- Be + Ta system (two neutral atoms in free space), lowest electronic state identified: scalar-relativistic r2SCAN energy of the next electron configuration found above the lowest (1.2 Å apart) 0.54 eV, energy of the next electron configuration found above the lowest (1.3 Å apart) 0.19 eV, energy of the next electron configuration found above the lowest (1.4 Å apart) 0.10 eV, energy of the next electron configuration found above the lowest (1.5 Å apart) 0.24 eV, energy of the next electron configuration found above the lowest (1.6 Å apart) 0.11 eV, energy of the next electron configuration found above the lowest (1.8 Å apart) 0.05 eV
- dangling bond of Si3≡Si• type near the Si(001)/HfO$_{2}$ interface, 0.7 Å into the Si from interface 2, the lower (001) face of Si against HfO2, total charge 0, reaction: Si• + HCl → Si-Cl + H: r2SCAN + harmonic transition-state theory (remark: one path at one site in one model; the released atom ends up bonded, not free; the products have a lower arrangement; only H's modes are counted; no tunnelling; not checked against measurements) kinetic isotope effect on the reverse rate, hydrogen over deuterium (at 125 °C) 2.4, kinetic isotope effect on the reverse rate, hydrogen over deuterium (at 400 °C) 1.8
- cubic O$_{3}$Y$_{2}$, Y-site Si (Si$_\text{Y}$), charge -1, C1 symmetry, local vibrational mode: the 3rd highest of 3: r²SCAN (remark: its lab check passed, but had no case like this) harmonic wavenumber 706 cm-1, harmonic wavenumber (³⁰Si in place of ²⁸Si at the defect's Si) 701 cm-1
- α-cristobalite SiO$_{2}$(101) with a single-silanol density of 4.9 × 10^14 cm⁻², etch step (*NH)(*O)2SiF + HF(g) → (*O)2SiF2···*NH2 (HF adding across the Si-N back bond; NH in place of one of the site's O neighbours), surface area of 1.63 nm² per cell: HSE06-D3(BJ)//r2SCAN+rVV10 (remark: r2SCAN+rVV10 missed its lab check on barriers) activation barrier (from the adsorbed state) 1.10 eV, transition-state energy (relative to the separated reactants) 0.65 eV, reverse barrier 1.00 eV
- a-In-Zn-O (cation ratio In:Zn = 1:3), O atom (bonded to 2 In and 2 Zn at 2.01 to 2.29 Å), undefected host, quenched structure no. 4: r²SCAN (remark: such values missed their lab check; a learned potential made the glass) quadrupole coupling C_Q of ¹⁷O 3.39 MHz, field-gradient asymmetry η 0.83
- interstitial O in a stack of amorphous SiO2 between Mo(110) electrodes with 1.8 more O per nm², 7.3 Å from the electrode's outer plane at interface 1, in the amorphous SiO2, 8.9×10¹³ per cm²: LAK (remark: one site in one model; includes another atom's leaving its site; only metastable here; includes a wider rearrangement of the stack; a lone defect's would differ; only one void was searched; not checked against measurements) formation energy at the electrode's Fermi level (against O2 molecules) -0.09 eV
- intermediate in the aqueous cleavage of the Ge-N bond of Ge(OH)3-NH2 (a cluster model of the oxidised surface of a nitride of Ge) by water, 3 further explicit waters, in pure water, associative path; at this point: adduct: ωB97M-V/SMD//B3LYP-D4 Ge-N Wiberg bond order (bond to the leaving group) 0.45, intrinsic atomic orbital charge on the central Ge 1.71 e, intrinsic atomic orbital charge on the leaving N -0.74 e
- layer of F adatoms on Si-terminated ZrSi$_{2}$(021) (lattice parameters c < a < b), in-plane cell area 0.92 nm²: r2SCAN+rVV10//rev-vdW-DF2 (remark: not checked against measurements) mean formation energy per adsorbate (1.1 per nm², against F2(g)) -4.43 eV
- the reaction CH3NH2* → CH3NH* + H* on Al/Rh-terminated RhAl(110): rev-vdW-DF2 N-H distance in the transition state (breaking bond) 1.66 Å, magnitude of the transition state's imaginary frequency (rigid slab) 566 cm-1, net Bader charge on the adsorbate in the transition state -0.52 e, zero-point correction to the forward barrier -0.25 eV
- WO$_{2}$Cl$_{2}$(a) + H(a) → WO$_{2}$Cl(a) + HCl(a) on tetragonal WSi$_{2}$(112) (Si-terminated): r2SCAN+rVV10//rev-vdW-DF2 (remark: this method puts whole depositions too far uphill) reaction energy (each species adsorbed separately) 1.03 eV
- CuAu-I ordered As$_{2}$GaIn [P$\bar{4}$m2], Cr interstitial defect (Cr$_\text{i}$), chemically ordered alloy, most stable configuration on the diffusion path: HSE (remark: a rival form or path lies close; not checked against measurements) relaxation volume (charge +1, Fermi level at the valence band top) 14.8 Å³, relaxation volume (charge +1, Fermi level at the conduction band bottom) 31.5 Å³
- OH-terminated m-ZrO$_{2}$($\bar{1}$11) (4.5 bridging OH nm⁻²), adsorbed product of the step O-H* + HfCl4 → O-HfCl3* + HCl, surface coverage 0.75 nm⁻²: r2SCAN on r2SCAN+rVV10 geometries (remark: the product may have lower forms) shift of the vacuum level by the adsorbate (relative to the adsorbate-free surface) 1.00 eV
- stepped Ru(10$\bar{1}$5) with one Ru atom at a depth of 3.9 Å replaced by S: RPBE on rescaled rev-vdW-DF2 geometries (remark: the same calculation in rev-vdW-DF2 missed its lab check on pure metals) substitution energy (S taken from gaseous H2S minus H2, Ru returned to solid Ru) 2.26 eV
- amorphous InGaZnO_x (In/Ga/Zn molar ratio 1/3/2), O atom (bonded to 2 In, 1 Ga and 1 Zn at 1.94 to 2.37 Å), undefected host, quenched structure no. 4: r²SCAN (remark: such values missed their lab check; a learned potential made the glass) quadrupole coupling C_Q of ¹⁷O 4.63 MHz, field-gradient asymmetry η 0.39
- gaseous HfI(NMe2), name: (dimethylamido)iodohafnium: binary-encounter-Bethe (BEB) theory on Hartree-Fock orbitals with an ωB97M-V threshold (remark: not checked against measurements; Hartree-Fock's electronic state may differ from DFT's) total electron-impact ionization cross section at 50 eV 17.6 Å², total electron-impact ionization cross section at 70 eV 17.8 Å², total electron-impact ionization cross section at 100 eV 16.8 Å², total electron-impact ionization cross section at 200 eV 12.8 Å², total electron-impact ionization cross section at 500 eV 7.29 Å², total electron-impact ionization cross section at 1000 eV 4.37 Å²
- Hf in place of one Cu atom in the top plane of the Cu(110) surface: RPBE on rescaled rev-vdW-DF2 geometries (remark: the same calculation in rev-vdW-DF2 missed its lab check on pure metals) substitution energy (Hf taken from solid Hf, Cu returned to solid Cu) 0.64 eV, segregation energy (from the like site 3.7 Å deep, negative if this site is favored) 0.32 eV
- antipolar orthorhombic Pbca ZrO$_{2}$ with a cobalt cation fraction of 9.38% and a compensating oxygen-vacancy concentration of 4.69% of O sites, zero pressure, one Zr$_{29}$Co$_{3}$O$_{61}$ SQS: DFT-LDA (remark: not checked against measurements; a structure wasn't relaxed in its final electronic state) energy relative to the polar Pca21 phase -26.8 meV per formula unit
- amorphous HfO$_{2}$ with 6.7 OH per 100 Å² of surface, reaction O-H* + MoCl5 → O-MoCl4* + HCl at a full inhibitor layer of aniline (bound by aniline + OH* → C6H6N* + H2O; 4.2 per nm²), less one molecule per cell,, surface cell area 1.19 nm², p = 10 Pa: transition-state theory on r2SCAN+rVV10 (remark: not checked against measurements; one patch of a glass that a learned potential made; other bonds change too; with estimated vibrations) log10 of the net rate per site in s⁻¹, ignoring competing reactions (250 °C) 4.1, log10 of the net rate per site in s⁻¹, ignoring competing reactions (400 °C) 4.1, log10 of the net rate per site in s⁻¹, ignoring competing reactions (550 °C) 3.8
- Si [Fd$\bar{3}$m], (111) cleavage through a layer of interstitial Cu, Cu at the cleaved surface after relaxation, Cu areal density 1.95 nm⁻², i.e. 1 per 4 in-plane primitive cells, uncharged cell, interlayer spacing 2.36 Å at the cut: r²SCAN Bader charge of Cu 0.05 e, shortest Cu-Si distance 2.351 Å, height of Cu above the outermost host atom 1.01 Å, magnetic moment of Cu 0.08 μB
- fluorinated rutile SnO2(110), with 4.7 terminal F and 4.7 bridging F per nm², band of the skeletal bend at Sn bonded to two F and four O (mixed with the symmetric Sn-F stretch of F bonded to two Sn; 2 modes per cell), in-plane cell area of 1.3 nm²: GGA-PBEsol (remark: such values missed their lab check in r2SCAN+rVV10) harmonic wavenumber (intensity-weighted mean) 450 cm-1
- wurtzite GaN, Ga-site Pd (Pd$_\text{Ga}$): r²SCAN (remark: the spin is unsure) local moment on the Pd atom (charge +1, in its PAW sphere) 0.87 μB, local moment on the Pd atom (charge 0, in its PAW sphere) 1.34 μB, local moment on the Pd atom (charge -1, in its PAW sphere) 1.04 μB, local moment on the Pd atom (charge -2, in its PAW sphere) 0.59 μB
- Ba + Ta system (two neutral atoms in free space), lowest state found, E(AB) − E(A) − E(B): scalar-relativistic ωB97M-V (remark: not checked against measurements; lacks spin-orbit coupling, which matters here) interaction energy (2 Å apart) 4.093 eV, interaction energy (2.2 Å apart) 1.322 eV, interaction energy (2.4 Å apart) 0.132 eV, interaction energy (2.6 Å apart) -0.400 eV
- gas-phase dissociative ionization e⁻ + Ta(NtBu)(OH)3 → Ta(OH)3 + NtBu⁺ (rearranged) + 2 e⁻: r2SCAN-D4//ωB97X-D3(BJ) (remark: not checked against measurements) thermochemical threshold energy at 0 K 11.86 eV
- P42/nmc tetragonal ZrO$_{2}$ containing 12.5% indium and 12.5% tantalum on the metal sites, zero pressure, one Zr$_{24}$In$_{4}$Ta$_{4}$O$_{64}$ SQS: r2SCAN+rVV10 mean Bader charge of In 2.03 e, mean Bader charge of Zr 2.70 e, mean Bader charge of Ta 3.02 e, mean Bader charge of O -1.33 e
- rhombohedral FOY [R$\bar{3}$m], B interstitial defect (B$_\text{i}$): r2SCAN with HSE06 band edges (remark: a lower state may be missing) zero phonon line (hole capture at charge +1) 4.12 eV, relaxation energy (hole capture at charge +1) 2.07 eV, mean phonon energy (hole capture at charge +1) 64 meV, classical barrier to nonradiative capture (hole capture at charge +1) 0.51 eV, emission width at 300 K (hole capture at charge +1) 0.93 eV
- NiSi [Pnma], randomly distributed C interstitials, c = 3.1/100 per lattice site, initialized at the position found in a DFT site search: LDA on PBEsol geometries (remark: the interstitials may not be on their most stable site) density of states at the Fermi level 0.29 states/(eV atom)
- anatase TiO$_{2}$(101) after O-to-Cl exchange of 5.2 O atoms/nm² (2 Cl per O removed), starting from the clean surface, surface area of 1.16 nm² per cell: HSE06//r2SCAN+rVV10 shift of the vacuum level from the unmodified surface (against the potential deep in the slab) 1.58 eV
- amorphous In-Ga-Zn oxide (In:Ga:Zn = 5:1:3), In atom (neighbours O at 2.03, 2.03, 2.09, 2.34 and 2.40 Å; nearest metal Ga at 3.03 Å; 3.08 Å from the defect) at interstitial H (charge +1; as a hydroxyl; nearest metals Zn at 2.4 Å, In at 2.7 Å, In at 2.9 Å, In at 2.9 Å and In at 2.9 Å): HSE06 on r2SCAN geometries (remark: such values missed their lab check, which had only other elements; a learned potential made the glass; includes a lasting rearrangement of the glass) quadrupole coupling C_Q of ¹¹⁵In 379 MHz, field-gradient asymmetry η 0.65
- Mo self-diffusion along the Σ13 (431)[-111] symmetric tilt grain boundary in bcc Mo: RPBE (remark: the same calculation in r2SCAN missed its lab check) activation energy including any defect formation (along [-111]) 2.46 eV, activation energy including any defect formation (along [2-57]) 2.46 eV, activation energy in the easiest direction minus the bulk's -1.49 eV
- Hf$_{0.5}$Zr$_{0.5}$O$_{2}$ with the monoclinic P21/c structure, Sr acceptors on 3.12% of the cation sublattice, O-site vacancies (1.56%) providing charge compensation, polar-phase (001) in-plane lattice, ε$_{∥}$ = +3%, this phase in its lowest-energy epitaxial orientation, single quasirandom Zr$_{16}$Hf$_{15}$SrO$_{63}$ supercell: GGA-PBEsol (remark: not checked against measurements) shortest edge of the pseudocubic cell 5.106 Å, middle edge of the pseudocubic cell 5.191 Å, longest edge of the pseudocubic cell 5.410 Å
- gas-phase dissociative ionization e⁻ + GeEtCl → GeCl⁺ + C2H5 + 2 e⁻: B2GP-PLYP-D3(BJ)//ωB97X-D3(BJ) (remark: not checked against measurements) thermochemical threshold energy at 0 K 9.87 eV
- atomic Cl adsorbed on Si0.5Ge0.5(100)-(2×1), with one H on each dimer atom, coverage of 0.82 nm⁻²: r2SCAN+rVV10 (remark: one random arrangement of the alloy; a bond of the surface opens) net Bader charge on the adsorbate -0.57 e, vacuum level shift on adsorption 0.25 eV, magnitude of the adsorbate's Hirshfeld spin moment 0.08 μB